Computed values

non-crystalline BiWOx (Bi:W = 63:37) by r²SCAN (remark: a learned potential made the glass) => static relative permittivity ε_r 20.801
non-crystalline In–Te–Se (11 at.% In, 39 at.% Te and 50 at.% Se) by r²SCAN => static relative permittivity ε_r 23.187
amorphous Si71H29 at 2.209 g/cm³ by r²SCAN (remark: a learned potential made the glass) => static relative permittivity ε_r 19.112
non-crystalline Sb–Te–Se (6 at.% Sb, 70 at.% Te and 24 at.% Se) by r²SCAN => static relative permittivity ε_r 23.784
non-crystalline Ga–Te (21 at.% Ga and 79 at.% Te) by r²SCAN => static relative permittivity ε_r 26.942
non-crystalline Ge–As–Te (33 at.% Ge, 17 at.% As and 50 at.% Te) by r²SCAN (remark: a learned potential made the glass) => static relative permittivity ε_r 21.853
non-crystalline Sb–Te–Se (16 at.% Sb, 69 at.% Te and 15 at.% Se) by r²SCAN => static relative permittivity ε_r 30.783
non-crystalline Sb–Te–Se (5 at.% Sb, 23 at.% Te and 72 at.% Se) by r²SCAN => static relative permittivity ε_r 12.543